Calculated properties

r2SCAN+rVV10 gives MoCl5 adsorbed on a full inhibitor layer of pyridine (bound by pyridine → C5H4N* + ½ H2; 4.7 per nm²), less one molecule per cell, on W (110), bare (1.48 nm² cell) (remark: the inhibitors move aside, over an unknown barrier) a shortest distance from the molecule's Cl to the surface's W of 2.44 Å, a shortest distance from the molecule's Mo to the surface's W of 2.62 Å, a height of the precursor's Mo above the undisturbed layer's top heavy atom of -2.3 Å and a net Bader charge of the adsorbed molecule of -1.90 e.